compound  space group  system  method  remark  substitutional energy [eV]
MoTaS3Se  P3m1  I at the Se position (ISe), substitution level 1/4  MACE-MPA-0 (machine-learned potential)  doubtful: it includes the strain energy of another functional's geometry  1.49
GaAlNP  R3m  Ge substituting for Al, 1 in 7  PBEsol  -  1.20
GaAlN2  Pmc21  B at the Ga position (BGa), substitution level 1/8  PBEsol  doubtful: it includes the strain energy of another functional's geometry  0.19
PtCuAl4  I422  Sn substituting for Al, 1 in 16  PBE  doubtful: it includes the strain energy of another functional's geometry  0.58
Ba2MgInGe2  Pmm2  Cd substituting for Mg, 1 in 4  PBEsol  -  -0.09
Ga5Al3N8  P3m1  Hg at the Ga position (HgGa) (site 2 of 5), substitution level 1/15  PET-OMat-S (machine-learned potential)  -  4.73
Sb2S3  R-3m  I substituting for S (3-fold site), 1 in 21  LDA  doubtful: it includes the strain energy of another functional's geometry  0.26
NaAlI4  Pnma  K at the Na position (KNa), substitution level 1/4  PBEsol  -  -0.51
SbSeI  Pnma  As at the Se position (AsSe), substitution level 1/8  optB88-vdW  doubtful: it includes the strain energy of another functional's geometry  1.42
ScIn3O6  R3  Zn substituting for In (site 3 of 3), 1 in 12  LDA  -  2.64
Hf3TiC4  Pm-3m  N at the C position (NC) (next to 4 Hf and 2 Ti), substitution level 1/16  PBEsol  -  -2.35
BaInBO3F2  P-62c  Si at the B position (SiB), substitution level 1/6  PBEsol  -  1.37